Formula & Symmetry & Case & Functional & Remark & Isotropic hyperfine parameter a for zirconium-91 [MHz] \\
\hline
baddeleyite (ZrO2) & - & N on the O site, charge +2, spin 1/2, on the O site with 3 Zr at a mean 2.09 Å, about C1 symmetry, nucleus: Zr with 6 O at 2.06 to 2.27 Å and 1 N at 2.26 Å, 2.26 Å from the atom with the most spin & HSE06 hybrid DFT & the isotropic part is numerically unsure by about 3 MHz; the isotropic part lacks core polarization & 9.01 \\
Hf1 O4 Zr1 & Pc, no. 7 & Al on the Zr site, polar orthorhombic phase, Hf and Zr in alternate (001) planes, charge 0, spin 1/2, about C1 symmetry, nucleus: Zr with 7 O at 2.03 to 2.31 Å, 4.79 Å from the atom with the most spin & HSE06 hybrid DFT & a lower, rearranged state exists; the isotropic part is numerically unsure by about 3 MHz; the isotropic part lacks core polarization & -2.24 \\